{"formula": "amorphous SiO2 with 4.1 OH per nm²", "case": "reaction O-H* + PH3 → O-PH2* + H2, 1.45 nm² cell, gas at 10 Pa", "xc": "transition-state theory on rev-vdW-DF2//r²SCAN+rVV10", "remark": "this method missed its lab check on sticking probabilities; one patch of a glass that a learned potential made; the slab has a lower form", "log10 of the site-normalised net rate (s⁻¹) at 150 °C, parallel reactions not considered": -27.0, "log10 of the site-normalised net rate (s⁻¹) at 250 °C, parallel reactions not considered": -21.8, "log10 of the site-normalised net rate (s⁻¹) at 350 °C, parallel reactions not considered": -18.1, "log10 of the site-normalised net rate (s⁻¹) at 450 °C, parallel reactions not considered": -15.5}
{"formula": "the gas-phase ligand exchange Ni(CH2CHCH2)Cp + Zn(C2H5)2 → Ni(C2H5)Cp + Zn(CH2CHCH2)(C2H5)", "xc": "transition-state theory with Eckart tunneling on PBE0-D3(BJ)//ωB97X-D3(BJ)", "remark": "not checked against measurements", "log10(k∞/cm³ molecule⁻¹ s⁻¹) at 100 °C": -22.4, "log10(k∞/cm³ molecule⁻¹ s⁻¹) at 200 °C": -19.5, "log10(k∞/cm³ molecule⁻¹ s⁻¹) at 300 °C": -17.8, "log10(k∞/cm³ molecule⁻¹ s⁻¹) at 400 °C": -17.3}
{"formula": "gas-phase dissociative electron attachment e⁻ + BMe(NMe2) → BMe + NMe2⁻", "xc": "ωB97M-V//ωB97X-D3(BJ)", "remark": "not checked against measurements", "reaction threshold energy from thermochemistry at 0 K [eV]": 3.55}
{"formula": "(La, Sb) co-doped anatase TiO₂ (1 La_Ti + 1 Sb_Ti in 8 f.u.)", "case": "lowest-energy configuration found, zero stress, space group P1", "xc": "r²SCAN+rVV10", "remark": "not checked against measurements", "average bond length dav of Ti [angstrom]": 1.932, "shortest Ti bond length [angstrom]": 1.716, "effective number of nearest neighbors around Ti": 5.4, "maximum Ti displacement from the ideal position [angstrom]": 0.29, "average bond length dav of La [angstrom]": 2.345, "shortest La bond length [angstrom]": 2.263}
{"formula": "PH3 adsorbed on Ni/Si-terminated NiSi(111)", "xc": "detailed balance with unit sticking on r²SCAN+rVV10//rev-vdW-DF2", "remark": "the same calculation in rev-vdW-DF2 missed its lab check on binding energies", "log10 k_des (s⁻¹) at 200 °C": 6.7, "log10 k_des (s⁻¹) at 300 °C": 8.2, "log10 k_des (s⁻¹) at 400 °C": 9.3}
{"formula": "β-Si3N4(0001) with 6.0 Si-H and 6.0 NH per nm²", "case": "recoil ejection of NH from the surface, 1.50 nm² cell, 0 K, initial velocity along the outward normal given to the whole NH unit, which is anchored by 2 N-Si bonds and whose N sits 1.22 Å below the top atom", "xc": "HSE06 on r²SCAN geometries", "remark": "not checked against measurements", "frozen-fragment dissociation energy for loss of neutral NH [eV]": 7.35}
{"formula": "Ti-site co-substituted SrTiO₃ perovskite (1 Ga + 1 Nb, 8-f.u. cell)", "case": "stress-free P1 cell, most stable ordering found, pseudocubic frame with a ≤ b ≤ c, single-domain state at 0 K, strain held fixed", "xc": "DFT (PBEsol)", "remark": "the same calculation in r2SCAN+rVV10 missed its lab check; a very soft mode makes the permittivity uncertain along one axis; functionals disagree over twofold along one direction; the cell is polar, so this may be a frozen ferroelectric's response; omits the quantum motion that keeps real SrTiO3 non-polar", "directionally averaged static relative permittivity εr": 197, "static dielectric tensor component εaa": 119, "total (electronic + ionic) dielectric constant along b": 121, "static permittivity parallel to the c axis": 350}
{"formula": "T-phase (P42/nmc) HfO₂ (100) film with 8 layers of metal ions and vacuum on both sides", "case": "indexed in a 3.6 × 3.6 × 5.2 Å basis, double-sided HF adsorption, 3 per side per 37 Å² cell", "xc": "r²SCAN+rVV10", "remark": "not checked against measurements", "relative energy of the parent bulk polymorph, referenced to bulk monoclinic P21/c [meV per cation]": 127.8}
{"formula": "cubic BAs", "case": "antisite arsenic on the boron sublattice, charge 0, atom: As with 3 B at 2.05 Å and 1 As at 2.40 Å, bonded to the defect's own As", "xc": "HSE06 ΔSCF on r²SCAN geometries", "remark": "such values missed their lab check; less sure, as charge may have moved towards the hole", "change in arsenic 3d binding energy from its perfect-crystal value [eV]": -0.04}
{"formula": "bare TiN(100) surface relative to an amorphous Si₃N₄ surface with NH₂ and NH densities of 4.3 and 4.3 nm⁻²", "case": "initial uptake of RuO4 after the inhibitor 1,2,4-triazole (100 Pa; a full layer wherever it stays), p_precursor = 10 Pa", "xc": "transition-state theory on rev-vdW-DF2//r²SCAN+rVV10 (no better than guessing on published processes)", "remark": "this method missed its lab check on sticking probabilities; first steps on ideal surfaces, not a film's selectivity; one patch of a glass that a learned potential made; the limits are for a further step that takes 1 s or no time; the slab has a lower form; this approach missed its lab check on selectivity; uptake on TiN(100) is rough", "lower limit of log10(uptake rate on TiN(100) / uptake rate on Si₃N₄) at 350 °C": -6.1, "upper bound of the log10 uptake-rate ratio of TiN(100) to Si₃N₄ at 350 °C": -3.8}
{"formula": "gas-phase reaction CuBr → Cu + Br", "xc": "ωB97M-V//PBE0-D3(BJ)", "bond dissociation enthalpy (BDE) at 298 K [kJ mol⁻¹]": 320.3, "reaction free energy at 298 K and 1 bar [kJ mol⁻¹]": 293, "reaction free energy at 500 K and 1 bar [kJ mol⁻¹]": 273, "reaction free energy at 700 K and 1 bar [kJ mol⁻¹]": 254}
{"formula": "gas-phase dissociative ionization e⁻ + AlH2(NHMe) → AlH2 + NHMe⁺ (rearranged) + 2 e⁻", "xc": "PBE0-D3(BJ)//ωB97X-D3(BJ)", "remark": "not checked against measurements", "reaction threshold energy from thermochemistry at 0 K [eV]": 10.21}
{"formula": "pristine AlN(101̄0)", "case": "surface Al atom (bonded to 3 N, and to Cl of the adsorbate; 0.1 Å above the adsorbate-free surface's top heavy atom) beside reacted HCl (split into Cl (on Al) and H (on N)), at a coverage of 1.08/nm²", "xc": "r²SCAN ΔSCF on r²SCAN+rVV10 geometries", "remark": "its lab check passed, but had no case like this; its calibration, in a metal, may not carry over; other products may be lower", "Al 2p3/2 binding energy (referenced to the vacuum level of the adsorbate-free surface, calibrated to one measured line) [eV]": 78.34}
{"formula": "Hf₉Ni₁₁", "sg": "No. 87", "case": "r2SCAN-relaxed structure", "xc": "r²SCAN + spin-orbit coupling + Boltzmann transport with a constant mean free path", "remark": "the same calculation in r2SCAN missed its lab check", "apparent carrier density 1/(e·abs(⟨RH⟩)) at 295 K [×10²² cm⁻³]": 1.40, "Hall mobility at 295 K divided by the mean free path in nm [cm²/(V s)]": 1.67}
{"formula": "aqueous species Si(C₆H₄O₂)(OH)₃⁻", "case": "trigonal bipyramidal, singlet, ligand bound by 2 phenolic O; ligand, in any protonation state: catecholate", "xc": "ωB97M-V/SMD//B3LYP-D4 with no outer waters", "Si partial atomic charge (IAO) [e]": 1.86, "intrinsic atomic orbital charge on the catecholate ligand [e]": -1.23, "mean q_IAO per OH ligand [e]": -0.55, "most positive H atomic charge (IAO) [e]": 0.401}
{"formula": "gas-phase electron-impact dissociative ionization LuH₃ + e⁻ → H⁺ + LuH₂ + 2e⁻", "xc": "ωB97M-V//ωB97X-D3(BJ)", "remark": "not checked against measurements", "reaction threshold energy from thermochemistry at 0 K [eV]": 16.59}
{"formula": "bare W(110) surface", "case": "ordered monolayer of the sulfonic acid C6H6O3S (R-SO3H → RSO3* + ½ H2, R = phenyl)", "xc": "rev-vdW-DF2", "remark": "not checked against measurements; a small difference, which magnifies errors", "reaction energy per additional molecule as coverage goes from 3.54 to 4.04 nm⁻² (negative if favourable) [eV]": -3.8, "reaction energy per additional molecule as coverage goes from 4.04 to 4.72 nm⁻² (negative if favourable) [eV]": -3.2}
{"formula": "the gas-phase ion-pair formation e⁻ + TaHF → TaF⁺ + H⁻ + e⁻", "xc": "r²SCAN-D4//ωB97X-D3(BJ)", "remark": "not checked against measurements; a ground state's spin is unsure", "reaction threshold energy from thermochemistry at 0 K [eV]": 9.76}
{"formula": "Al₃Sc", "sg": "No. 221", "case": "Nb_Al at the (111) APB, with a 1/2[11̄0] translation across the fault, measured from the value at its bulk site", "xc": "RPBE on rescaled r²SCAN geometries (VASP)", "remark": "not checked against measurements", "E_site at d = 1.1 Å from the fault center (neighbors: 8 Al, 4 Sc) [eV]": -0.119, "E_site at d = 1.1 Å from the fault center (neighbors: 9 Al, 3 Sc) [eV]": -1.230}
{"formula": "regular In-O bond near the boundary between an amorphous SiO₂ layer and its amorphous InGaZnO₄ underlayer (model 2)", "case": "0.4 Å into the amorphous SiO2 from interface 1, total charge 0, reaction: among the atoms of In-O + H2, a step that breaks H-H and forms In-H and O-H", "xc": "r²SCAN+rVV10 + transition-state theory with a kT/h prefactor", "remark": "one path at one site in one model; a more direct path may be much lower; not checked against measurements", "log10(kf/s⁻¹) with zero-point energy correction at 125 °C": -7.0, "log10(kf/s⁻¹) with zero-point energy correction at 400 °C": 1.4}
{"formula": "Ti_Se defect in a free-standing 2H-MoSe₂ monolayer", "xc": "rev-vdW-DF2", "remark": "its spin or shape changed in this method; such values missed their lab check", "transition level ε(0/1-) measured from the VBM [eV]": 1.73, "transition level ε(0/1-) measured down from the CBM [eV]": -0.23, "ε(0/-1) − E_vac [eV]": -3.81}
{"formula": "zinc-blende InP", "sg": "F-43m", "case": "Nb on In's site, neutral, 2 unpaired electrons, 1e20 defects/cm³", "xc": "r²SCAN + T-matrix and Boltzmann transport", "remark": "this method missed its lab check; leaves out scattering by the defect's spin or reorientation", "mean phonon-defect scattering rate τ⁻¹ at 0.5 THz from the force-constant perturbation VK alone [ns⁻¹]": 0.014, "mean phonon-defect scattering rate τ⁻¹ at 1 THz from the force-constant perturbation VK alone [ns⁻¹]": 0.34, "mean phonon-defect scattering rate τ⁻¹ at 1.5 THz from the force-constant perturbation VK alone [ns⁻¹]": 3.4, "mean phonon-defect scattering rate τ⁻¹ at 2 THz from the force-constant perturbation VK alone [ns⁻¹]": 20, "mean phonon-defect scattering rate τ⁻¹ at 3 THz from the force-constant perturbation VK alone [ns⁻¹]": 14}
{"formula": "a-Al₂O₃ with a surface OH coverage of 7.2 per nm²", "case": "reaction [C6H6N]* + Mo(PhEt)2 → [C6H6N]Mo(PhEt)* + PhEt (Mo(PhEt)2 = bis(ethylbenzene)molybdenum) at a full inhibitor layer of aniline (bound by aniline + OH* → C6H6N* + H2O; 4.5 per nm²), less one molecule per cell,, 1.11 nm² periodic slab model", "xc": "r²SCAN+rVV10", "remark": "not checked against measurements; from a constrained structure, not a true saddle; one patch of a glass that a learned potential made; the constraint may raise the top; the slab has a lower form", "ΔE‡ relative to the separated reactants [eV]": 3.03, "energy barrier with respect to the adsorbed state [eV]": 3.92}
{"formula": "a-In-Zn-O (cation ratio In:Zn = 5:1)", "case": "In atom (with a share of the trapped electrons; neighbours O at 2.13, 2.25, 2.26 and 2.40 Å; nearest metal In at 2.89 Å; 1.94 Å from the defect) at an O vacancy holding one H (charge -1; as H on metal; the missing O was bonded to 3 In; nearest metals In at 1.9 Å, In at 2.0 Å, In at 2.4 Å, In at 2.7 Å and Zn at 4.0 Å)", "xc": "r2SCAN meta-GGA", "remark": "not checked against measurements; a learned potential made the glass; the structure isn't a minimum in HSE06; it may ionize in a larger cell; metals trap two of the electrons, and in HSE06 such forms are almost never as stable as charge +1; without the cell's charged background, about 0.2 eV higher per unit of positive charge; with the core hole its sign may differ", "initial-state contribution to the In 1s binding energy shift from the average over In atoms in the defect-free film [eV]": 0.34, "In 1s BE shift (initial state only, same atom, defective minus pristine) [eV]": 0.33}